First-principles data

1. CaMgGeSiN4 (I-4), 1 + 1 superlattice: BLYP average electron effective mass 0.32 m_0
2. NaCuMnSe2 (P3m1, No. 156): PBEsol average electron effective mass 2.03 m_0
3. In2BrCl (Pmmn), 4 + 4 superlattice: PBEsol (remark: doubtful) average electron effective mass 0.24 m_0
4. BaSrCaMgCd2Sb2As2 (Cm, No. 8), superlattice, 1/1 stacking: r2SCAN average electron effective mass 0.38 m_0